{"compound": "clean (110) facet of W", "system": "acetic acid adsorbed, supercell area of 1.13 nm²", "method": "r2SCAN+rVV10", "remark": "the adsorbed molecule has a nearly broken bond", "shortest distance from the molecule's C to the surface's W [Å]": 2.20, "shortest distance from the molecule's O to the surface's W [Å]": 2.11, "elongation of the molecule's most stretched C-O bond on adsorption [%]": 21, "net Bader charge of the adsorbed molecule [e]": -1.06}